Compound & Symmetry & System & Functional & Remark & Result \\
\hline
alpha-Al2O3 & R-3c & C on Al's site next to Si on Al's site, charge 0 & r²SCAN & such values missed their lab check & average initial-state O 1s core-level shift (CLS, binding-energy scale) from pristine bulk for 3 atoms in the shell 1.9 Å from the defect center, lower in value of the shell's 2 environments -0.45 eV; average initial-state O 1s core-level shift (CLS, binding-energy scale) from pristine bulk for 3 atoms in the shell 1.9 Å from the defect center, higher in value of the shell's 2 environments 1.24 eV; O 1s core-electron binding energy shift ΔCEBE referenced to defect-free bulk (initial-state model, mean of 3 atoms at a distance of 3.5 Å from the defect centre) 0.11 eV; O 1s core-electron binding energy shift ΔCEBE referenced to defect-free bulk (initial-state model, mean of 3 atoms at a distance of 3.9 Å from the defect centre) -0.09 eV; O 1s core-electron binding energy shift ΔCEBE referenced to defect-free bulk (initial-state model, mean of 2 atoms at a distance of 5.7 Å from the defect centre) -0.33 eV \\
Cu2Al3 & P-3m1 & free-standing 2.99 nm thick (0001) film, 30 atomic layers, both faces Al-terminated and cut 0.95 Å above the next Cu layer, 300 K, current along [11-20], by projection on atomic spheres & r²SCAN & magnetic here, unlike the bulk, perhaps spuriously; another spin state competes & layer-resolved ballistic conductance fraction (layer 13 from the top, Al plane) 1.7 %; layer-resolved ballistic conductance fraction (layer 14 from the top, Cu plane) 4.7 %; layer-resolved ballistic conductance fraction (layer 15 from the top, Al plane) 1.8 % \\
Ga on Hf's site near the interface of amorphous HfO2 on amorphous InGaZn4O7 & - & 6.0 Å into the amorphous HfO2 from interface 2, at a site bonded to 6 O & TASK & one site in one model; one charge is only metastable; the glass itself may hold the carrier; involves a charge at which the stack's own anions bond to each other; the same calculation in HSE06 missed its lab check & thermodynamic charge-state transition energy (+2/+1) measured from the valence band top of amorphous InGaZn$_4$O$_7$ -0.94 eV \\
α-GaN & - & vacancy-Sc pair (V$_\text{N}$–Sc$_\text{Ga}$), ground-state structure at each charge state q & r²SCAN & not checked against measurements & (1+/0) charge transition level above the VBM 2.06 eV; ∂(ε(+1/0) − E$_{VBM}$)/∂P -4 meV/GPa; rate of change with pressure of E$_C$ − E$_T$ for the (+1/0) level 40 meV/GPa \\
F-43m BAs host with silicon incorporated at 1.56% of the boron lattice positions (5.7×10²⁰ cm⁻³) & - & neutral dopants arranged periodically, fixed undoped r2SCAN cell, without spin-orbit interaction & TASK on r²SCAN geometries & not checked against measurements & VBM shift upon doping, with host-core alignment -0.026 eV; Bloch spectral weight of the VB edge 100 %; Si-projected weight of the valence-band edge 0.5 %; change in CBM energy due to doping, with the host atom cores as reference -0.075 eV; Bloch spectral weight of the CB edge 99 %; fraction of the conduction band edge state on silicon 2.7 % \\
Σ35 (513)[11-2] symmetric tilt grain boundary in rock-salt HfN & - & - & PBEsol with spin–orbit coupling + Landauer transport & the same calculation in r2SCAN missed its lab check on pure metals' clean boundaries & RA 0.980 fΩ m²; 1 − T̄ (T̄ = mean electron transmission probability) 52.4 %; area-normalised Landauer conductance, G/A 0.5341 ×10¹⁵ S/m² \\
a-In–Ga–Zn–O with cation ratio In:Ga:Zn = 10:1:1 & - & In atom (with a share of the trapped electrons; neighbours O at 2.13, 2.19, 2.30, 2.35 and 2.58 Å; nearest metal In at 3.20 Å; 2.01 Å from the defect) at an O vacancy (charge 0; the missing O was bonded to 4 In; nearest metals In at 1.8 Å, In at 2.0 Å, In at 2.4 Å, In at 2.7 Å and In at 3.9 Å) & r²SCAN & a learned potential made the glass & increase in s-electron count within the atomic sphere relative to the same atom without the defect 0.05 \\
amorphous In-Ga oxide (In:Ga = 3:1) & - & In atom (bonded to 5 O at 2.06 to 2.27 Å), defect-free, quenched sample 8 & r²SCAN & such values missed their lab check, which had only other elements; a learned potential made the glass & QCC C_Q for In-115 388 MHz; asymmetry η$_Q$ of the quadrupole coupling tensor 0.75 \\
ZB GaAs & - & Te-As pair (Te$_\text{As}$–As$_\text{Ga}$), charge 0, spin 1/2, about C3v symmetry, nucleus: As with 4 Ga at 2.44 to 2.45 Å, 5.53 Å from the atom with the most spin, mean of 3 alike & HSE & the isotropic part lacks core polarization; in a test radical the isotropic part was over 25% off the all-electron value & Fermi contact hyperfine constant of ⁷⁵As 52.6 MHz; ⁷⁵As anisotropic hyperfine constant b (A∥ = a + 2b) 3.81 MHz \\
InF$_3$ (01$\bar{1}$2) surface & - & reaction In(tfac)3* → In vacancy + In(tfac)3(g) (tfac = trifluoroacetylacetonate) at a top In atom (originally bonded to 6 F), 1.17 nm² slab cell & RPBE//r²SCAN+rVV10 & not checked against measurements; a state may be metastable; crowded by its periodic images & energy change on desorption of the etch product -1.51 eV \\
Ni & Fm-3m & interstitial I, ferromagnetic, another low site, I takes a site of Ni and pushes that atom out, I next to 13 Ni, host Ni displaced off the lattice sites, 0.00 Å from the nearest ideal Ni site & RPBE & not checked against measurements; the lowest interstitial has a host atom off its site, which may take a high barrier to reach; the small cell strains the interstitial, raising its energy & energy difference from RPBE's most stable I site with 12 Ni neighbors and off-lattice host Ni, excluding ZPE 0.02 eV \\
amorphous SiO2 with 4.1 OH per nm² & - & those unreacted O-H bonds that were held in place (2 per cell) around the step O-H* + SiMe3(NEt2) → O-SiMe2(NEt2)* + CH4, 1.5 nm² cell & finite-field PBEsol & not checked against measurements; one small patch, and a learned potential made the glass; each bond is taken as a local mode & total IR intensity of their stretching modes before the reaction step (electric field normal to the surface) 22 km/mol \\